According to HSE06, L12 LiAu3 (r2SCAN structure) has a Sharvin conductance per unit area through the (001) plane of 0.606 ×10¹⁵ S/m², a Sharvin conductance per unit area through the (110) plane of 0.651 ×10¹⁵ S/m² and a Sharvin conductance per unit area through the (111) plane of 0.654 ×10¹⁵ S/m².
According to r2SCAN + SOC, hexagonal HfNiGa (space group P-62m) (r2SCAN structure) has a Sharvin conductance per unit area through the (0001) plane of 0.581 ×10¹⁵ S/m², a Sharvin conductance per unit area through the (10-10) plane of 0.0736 ×10¹⁵ S/m², a Sharvin conductance per unit area through the (11-20) plane of 0.0735 ×10¹⁵ S/m² and a Sharvin conductance per unit area through the (10-11) plane of 0.505 ×10¹⁵ S/m².
At the HSE06 level, orthorhombic LuPdGa (space group Pnma) (r2SCAN structure, axes b < a < c) shows a Sharvin conductance per unit area through the (001) plane of 0.392 ×10¹⁵ S/m², a Sharvin conductance per unit area through the (100) plane of 0.585 ×10¹⁵ S/m², a Sharvin conductance per unit area through the (010) plane of 0.542 ×10¹⁵ S/m², a Sharvin conductance per unit area through the (110) plane of 0.590 ×10¹⁵ S/m², a Sharvin conductance per unit area through the (101) plane of 0.541 ×10¹⁵ S/m² and a Sharvin conductance per unit area through the (011) plane of 0.513 ×10¹⁵ S/m².
At the r²SCAN level, tetragonal LaMgSi2 (space group I41/amd) (r2SCAN structure) shows a Sharvin conductance per unit area through the (001) plane of 0.131 ×10¹⁵ S/m², a Sharvin conductance per unit area through the (100) plane of 0.248 ×10¹⁵ S/m², a Sharvin conductance per unit area through the (110) plane of 0.248 ×10¹⁵ S/m², a Sharvin conductance per unit area through the (101) plane of 0.248 ×10¹⁵ S/m² and a Sharvin conductance per unit area through the (111) plane of 0.248 ×10¹⁵ S/m².
At the HSE06 level, orthorhombic SrNi2P4 (space group Fddd) (r2SCAN structure, axes a < b < c) shows a Sharvin conductance per unit area through the (001) plane of 0.215 ×10¹⁵ S/m², a Sharvin conductance per unit area through the (100) plane of 0.255 ×10¹⁵ S/m², a Sharvin conductance per unit area through the (010) plane of 0.319 ×10¹⁵ S/m², a Sharvin conductance per unit area through the (110) plane of 0.273 ×10¹⁵ S/m², a Sharvin conductance per unit area through the (101) plane of 0.254 ×10¹⁵ S/m² and a Sharvin conductance per unit area through the (011) plane of 0.304 ×10¹⁵ S/m².
At the HSE06 level, hexagonal Au2InGa2 (space group P63/mmc) (r2SCAN structure) shows a Sharvin conductance per unit area through the (0001) plane of 0.481 ×10¹⁵ S/m², a Sharvin conductance per unit area through the (10-10) plane of 0.687 ×10¹⁵ S/m², a Sharvin conductance per unit area through the (11-20) plane of 0.697 ×10¹⁵ S/m² and a Sharvin conductance per unit area through the (10-11) plane of 0.674 ×10¹⁵ S/m².
According to HSE06, orthorhombic Lu2Pt (space group Pnma) (r2SCAN structure, axes b < a < c) has a Sharvin conductance per unit area through the (111) plane of 0.364 ×10¹⁵ S/m².
At the LAK level, rock salt lutetium monobismuthide (space group Fm-3m) (r2SCAN structure) (remark: without dispersion, so weakly bound layers or chains may lie too far apart) shows a Sharvin conductance per unit area through the (001) plane of 0.114 ×10¹⁵ S/m², a Sharvin conductance per unit area through the (110) plane of 0.117 ×10¹⁵ S/m² and a Sharvin conductance per unit area through the (111) plane of 0.120 ×10¹⁵ S/m².